Calculated properties

Formula, Case, Method, Remark, Result
SiHCl2* → SiCl2* + H* on Mo(110), -, r²SCAN+rVV10//rev-vdW-DF2, the same calculation in rev-vdW-DF2 missed its lab check; further bonds break past the saddle, activation energy from the adsorbed reactant 0.13 eV
the reaction Ru(dmbd)* → Ru(CH3C(CH2)C(CH2)CH2)* + H* on Al-terminated RuAl(100), "dmbd: 2,3-dimethylbutadiene", RPBE//rev-vdW-DF2, "the barrier may be too low, as DFT didn't follow the whole path", activation energy from the adsorbed reactant 0.97 eV
reaction CH3* → CH2* + H* on Al-terminated θ-CuAl2(001) precovered with 4.1 CH3 per nm², 1.46 nm² cell, rev-vdW-DF2, this method missed its lab check on clean surfaces' barriers; the surface itself rearranges, "activation energy from the adsorbed reactant 1.48 eV; reverse activation barrier from the separately adsorbed products 1.66 eV; coverage-induced shift of the transition-state energy from its clean-surface value, both relative to the gas phase -0.01 eV"
the reaction CH2CHCHCH2* → CH2CHCCH2* + H* on Ru(10-15), -, r²SCAN+rVV10//rev-vdW-DF2, the same calculation in rev-vdW-DF2 missed its lab check, "activation energy from the adsorbed reactant 0.90 eV; E_a,app (from the gas-phase reactant) -2.67 eV"